crystal	space group	case	method	average volume per atom [A^3/atom]
Ag2Co2Cu3	No. 160	pressurized to 9 GPa	EAM (force field)	13
IrLiNbTl	No. 216	-	WC	16